Calculated properties

Formula, Space group, Case, Theory, "r_min(Mo–N), charge state q = +5 [Å]", "r_min(Mo–N), charge state q = +4 [Å]", "r_min(Mo–N), charge state q = +3 [Å]", "r_min(Mo–N), charge state q = +2 [Å]", "r_min(Mo–B), charge state q = +1 [Å]", "r_min(Mo–B), charge state q = 0 [Å]"
Al7BN8, Cm, "molybdenum in an interstitial position, atomically ordered alloy", HSE06, 1.74, 1.71, 1.78, 1.95, 1.86, 1.78